ordered Cd₀.₅Zn₀.₅Se₀.₅S₀.₅ (Pca2₁) by r2SCAN → ε_elec from r2SCAN 5.86
SnAlInZnN₄ (Pc) by r2SCAN → ε_elec from r2SCAN 6.09
NbKO₂ (P6₃/mmc) by r2SCAN → ε_elec from r2SCAN 7.95
CaAl3SiN5 (P21) by r2SCAN → ε_elec from r2SCAN 4.38
GaZnAsTe (Pmn2₁) by r2SCAN → ε_elec from r2SCAN 9.93
BiAg₃F₆ (P2₁/c) by r2SCAN → ε_elec from r2SCAN 3.40
ScCu₂YS₄ (P2₁/m) by r2SCAN → ε_elec from r2SCAN 7.98
Sc3Ge6SbTe12 (P-1) by r2SCAN → ε_elec from r2SCAN 21.56
trirutile MgBi₂O₆ by r2SCAN → ε_elec from r2SCAN 6.02
ZnAl2SiN4 (Pmc21) by r2SCAN → ε_elec from r2SCAN 4.54
SnGaInHgP₄ (I4̄) by r2SCAN → ε_elec from r2SCAN 11.50
Sn₂BF₇ (Pnma) by r2SCAN → ε_elec from r2SCAN 2.67
ordered K₁.₂Li₀.₈BaMgH₆ (R3̄m) by r2SCAN → ε_elec from r2SCAN 3.57
ordered In₀.₇₅Ga₀.₂₅N (Pmn2₁) by r2SCAN → ε_elec from r2SCAN 7.88
Lu₄Na₂Si₉ON₁₆ (Cm) by r2SCAN → ε_elec from r2SCAN 4.30
Mg12Be12Al3Si22P47 (P1) by r2SCAN → ε_elec from r2SCAN 9.27